Simulation summary

r²SCAN run on Ba2As3P3 [Cm, no. 8] finished: bulk elastic modulus = 42 GPa
EAM (force field) run on Cu2Al5(110) slab [I4/mmm, no. 139], d_slab = 9.9 Å finished: surface energy per unit area = 1.08 J/m²
PBEsol+U run on ZnSiSbAs [I212121, no. 24] finished: atomic volume = 24.1 Å^3/atom
HSE06 run on Zr5Ge4 [P63/mcm], neutral H interstitial, 36-atom cell, Zr-rich (remark: doubtful: it includes the strain energy of another functional's geometry) finished: E_f = -0.06 eV